Calculated properties

the gas-phase dissociative electron attachment e⁻ + c-C4F7 → C4F6 (SMILES FC1(F)[C]C(F)(F)C1(F)F) + F⁻, parent molecule: heptafluorocyclobutyl radical / PBE0-D3(BJ)//ωB97X-D3(BJ) (remark: not checked against measurements) / E<sub>th</sub> (thermochemical, 0 K): 2.01 eV
the gas-phase dissociative ionization e⁻ + SnEtCl → SnCl⁺ + C2H5 + 2 e⁻ / B2GP-PLYP-D3(BJ)//ωB97X-D3(BJ) (remark: not checked against measurements) / E<sub>th</sub> (thermochemical, 0 K): 9.28 eV
gas-phase ion-pair formation e⁻ + PH2(NEtMe) → PH2⁻ + NEtMe⁺ (rearranged) + e⁻ / PBE0-D3(BJ)//ωB97X-D3(BJ) (remark: not checked against measurements) / E<sub>th</sub> (thermochemical, 0 K): 6.77 eV
gas-phase electron-impact dissociative ionization MoF<sub>2</sub>(NH<sub>2</sub>) + e⁻ → NH<sub>2</sub>⁺ + MoF<sub>2</sub> + 2e⁻ / r2SCAN-D4//ωB97X-D3(BJ) (remark: not checked against measurements) / E<sub>th</sub> (thermochemical, 0 K): 14.74 eV
the gas-phase dissociative ionization e⁻ + SnCl2(NMe2)2 → SnCl2(NMe2)⁺ + NMe2 + 2 e⁻ / ωB97M-V//ωB97X-D3(BJ) (remark: not checked against measurements) / E<sub>th</sub> (thermochemical, 0 K): 10.13 eV
process CuBr(g) + e⁻ → Cu(g) + Br⁺(g) + 2e⁻ / CCSD(T)//ωB97X-D3(BJ) (remark: not checked against measurements; includes a large, rough spin-orbit shift) / E<sub>th</sub> (thermochemical, 0 K): 14.95 eV
CH<sub>2</sub>C⁻ formation from gaseous CH<sub>2</sub>CN by electron-induced ion-pair dissociation with loss of N⁺, parent molecule: cyanomethyl radical / PBE0-D3(BJ)//ωB97X-D3(BJ) (remark: not checked against measurements) / E<sub>th</sub> (thermochemical, 0 K): 20.74 eV
gas-phase dissociative electron attachment e⁻ + GeHEt3 → GeHEt2⁻ + C2H5 / PBE0-D3(BJ)//ωB97X-D3(BJ) (remark: not checked against measurements) / E<sub>th</sub> (thermochemical, 0 K): 1.87 eV
CF<sub>3</sub>⁻ formation by electron impact on gas-phase C<sub>2</sub>F<sub>6</sub> (ion-pair channel, with CF<sub>3</sub>⁺ as co-product), parent molecule: hexafluoroethane / PBE0-D3(BJ)//ωB97X-D3(BJ) (remark: not checked against measurements) / E<sub>th</sub> (thermochemical, 0 K): 11.49 eV
gas-phase dissociative ionization e⁻ + AlMe2(AsH3) → AlMe(AsH3) + CH3⁺ + 2 e⁻ / PBE0-D3(BJ)//ωB97X-D3(BJ) (remark: not checked against measurements) / E<sub>th</sub> (thermochemical, 0 K): 12.20 eV
gas-phase dissociative ionization e⁻ + SnMe(NMe2) → SnMe + NMe2⁺ + 2 e⁻ / B2GP-PLYP-D3(BJ)//ωB97X-D3(BJ) (remark: not checked against measurements; a ground state's spin is unsure; the ion is taken intact, though it has a lower isomer) / E<sub>th</sub> (thermochemical, 0 K): 11.60 eV
MoF<sub>4</sub> + S⁺ + 2e⁻ channel in the electron ionization of gas-phase MoSF<sub>4</sub> / ωB97M-V//ωB97X-D3(BJ) (remark: not checked against measurements) / E<sub>th</sub> (thermochemical, 0 K): 13.81 eV
gas-phase dissociative electron attachment e⁻ + Ir(acac)(C4H6) → Ir(acac)⁻ + 1,3-C4H6, acac: acetylacetonato, ligand: butadiene / r2SCAN-D4//ωB97X-D3(BJ) (remark: not checked against measurements; a ground state's spin is unsure) / E<sub>th</sub> (thermochemical, 0 K): 3.51 eV
the gas-phase dissociative ionization e⁻ + SrH → Sr⁺ + H + 2 e⁻ / CCSD(T)//ωB97X-D3(BJ) (remark: not checked against measurements) / E<sub>th</sub> (thermochemical, 0 K): 7.31 eV
gas-phase DEA reaction SF<sub>5</sub>Cl + e⁻ → SF<sub>5</sub>⁻ + Cl / CCSD(T)//ωB97X-D3(BJ) (remark: not checked against measurements) / E<sub>th</sub> (thermochemical, 0 K): -1.49 eV
gas-phase dissociative electron attachment e⁻ + Ir(thd)(CO) → Ir(CO) + thd⁻, thd: 2,2,6,6-tetramethyl-3,5-heptanedionato / PBE0-D3(BJ)//ωB97X-D3(BJ) (remark: not checked against measurements) / E<sub>th</sub> (thermochemical, 0 K): 0.93 eV
gas-phase ion-pair formation e⁻ + Ga(NMe2)2 → Ga(NMe2)⁺ + NMe2⁻ + e⁻ / PBE0-D3(BJ)//ωB97X-D3(BJ) (remark: not checked against measurements) / E<sub>th</sub> (thermochemical, 0 K): 7.89 eV
gas-phase dissociative ionization e⁻ + CHCl=CHCl → CHCl⁺ + CHCl + 2 e⁻, parent molecule: (Z)-1,2-dichloroethylene / B2GP-PLYP-D3(BJ)//ωB97X-D3(BJ) (remark: this method's mean absolute error is over its lab check's limit; a ground state's spin is unsure) / E<sub>th</sub> (thermochemical, 0 K): 15.71 eV
the gas-phase dissociative ionization e⁻ + GeHMe2Cl → GeHMe2⁺ + Cl + 2 e⁻ / B2GP-PLYP-D3(BJ)//ωB97X-D3(BJ) (remark: not checked against measurements) / E<sub>th</sub> (thermochemical, 0 K): 11.06 eV
the gas-phase dissociative electron attachment e⁻ + IrBr(CO)2 → Ir(CO)2⁻ + Br / CCSD(T)//ωB97X-D3(BJ) (remark: not checked against measurements) / E<sub>th</sub> (thermochemical, 0 K): 1.26 eV
Mg(OH) + I⁺ + 2e⁻ channel in the electron ionization of gas-phase MgI(OH) / PBE0-D3(BJ)//ωB97X-D3(BJ) (remark: not checked against measurements) / E<sub>th</sub> (thermochemical, 0 K): 13.75 eV
gas-phase dissociative electron attachment e⁻ + nHexNH2 → CH3CH2CH2CH2CH2CH2NH + H⁻, parent molecule: hexylamine / r2SCAN-D4//ωB97X-D3(BJ) (remark: not checked against measurements) / E<sub>th</sub> (thermochemical, 0 K): 3.32 eV
gas-phase dissociative ionization e⁻ + AsH(vinyl) → As(vinyl) + H⁺ + 2 e⁻ / PBE0-D3(BJ)//ωB97X-D3(BJ) (remark: not checked against measurements) / E<sub>th</sub> (thermochemical, 0 K): 16.49 eV
the gas-phase ion-pair formation e⁻ + Al(iPr)Cl → AlCl⁻ + iPr⁺ + e⁻ / B2GP-PLYP-D3(BJ)//ωB97X-D3(BJ) (remark: not checked against measurements) / E<sub>th</sub> (thermochemical, 0 K): 8.30 eV